Computed values

| formula | space group | theory | energy to lift an f electron into the empty bands, in the Hubbard-I limit [eV] |
|---|---|---|---|
| Li3EuBi2 | P-3m1, No. 164 | PBEsol | 0.6 |
| Sm4Tl3Si2 | Cmmm | PBEsol | 5.6 |
| KEuTi2O6 | Cm, No. 8 | PBEsol | 8.2 |
| SmAuBi2 | P4/nmm | PBEsol | 6.2 |
| PrSeS | P21/c, No. 14 | PBEsol | 5.0 |
| Eu2TiO5 | P21/m, No. 11 | PBEsol | 8.0 |
| SmZrSb | I4/mmm | PBEsol | 5.4 |
| L21 SmAg2In | - | PBEsol | 5.6 |
| Ba2EuBiO6 | C2/m, No. 12 | PBEsol | 6.3 |
| SmBiO | P4/nmm, No. 129 | PBEsol | 6.7 |
| KYbLuF6 | P-6 | PBEsol | 3.5 |
| EuPtN | P42/mmc | PBEsol | 0.5 |
| RbEuTa2O7 | P4/mmm | PBEsol | 9.0 |
| TmScTeS2 | Pmmn, No. 59 | PBEsol | 6.0 |
| Gd2Ir3Ga | R-3m, No. 166 | PBEsol | 7.3 |
| EuAlTeO6 | P312 | PBEsol | 8.3 |